* trigonal Mg1 N2 Zn2(101̄1) surface (space group P3̄m1, #164), 5.1 Å thin film: GGA-PBEsol specific surface energy 1.06 J m⁻²
* monoclinic Al7 Ba3 Mg2 (space group C2/m, #12): r2SCAN meta-GGA a-axis lattice constant 10.42 Å, lattice parameter b 6.016 Å, c lattice constant 10.11 Å
* Co5 Fe1, (010)-oriented film, ≈10 Å thick, Co → Pt substitution at the outermost Co sites: r2SCAN meta-GGA D(E) averaged from about 0.2 eV below to about 0.2 eV above EF 0.655 states/eV per atom, near-EF spin polarization -46.16 %, largest single-site spin moment (m_max) 3.154 μ_B
* trigonal Ge9 Si1 Sn2 (space group P3m1, #156), Ga replacing Ge (GaGe) (site 7 of 9), substitution level 1/36: OFR2 (remark: doubtful: it includes the strain energy of another functional's geometry) substitutional energy -0.04 eV
* LaAuGa2 (space group Cmcm): HSE06 hybrid DFT Debye temperature derived from elastic moduli 266.3 K
* monoclinic Au2 La2 Ni1 (space group C2/m, #12): r2SCAN meta-GGA volume per atom 24.2 Å³ per atom
* KSb4F13 (space group I-4), neutral F vacancy (site 3 of 4), 36-atom cell: DD-r2SCANH (remark: doubtful) calculated largest eigenvalue gap in the neighborhood of the Fermi level 4.513 eV
* pyrite-type PbO2 (space group Pa-3), Ir substituting for Pb, 1 in 8: PBE0 (remark: doubtful: the moment doesn't fit the electron count, so bands are partly filled on this k-mesh) calculated energy of the lowest unoccupied state relative to the highest occupied state 0.000 eV, total spin moment per cell 1.25 μ_B, largest single-site spin moment (m_max) 0.790 μ_B
* rhombohedral Be1 Se4 Zn3(112̄0) surface (space group R3m, #160), 3.9 Å thin film: HISS calculated lowest direct band-gap energy E_dir 4.129 eV
* Zr3SSe4Te (space group P3m1), I substituting for S, 1 in 4: rVV10 D(E) averaged from about 0.4 eV below to about 0.4 eV above EF 0.278 states/eV per atom
* tetragonal In1 Ni1 Y2(1 1 0) surface (space group P4/mmm, #123), 7.2 Å thin film: HSE06 hybrid DFT calculated electronic band gap 0.00 eV
* GaAl3PAs3 (space group Amm2), Pb substituting for Al (next to 4 As), 1 in 18: HSE06 hybrid DFT calculated largest eigenvalue gap in the neighborhood of the Fermi level 1.666 eV, calculated energy of the lowest unoccupied state relative to the highest occupied state 0.000 eV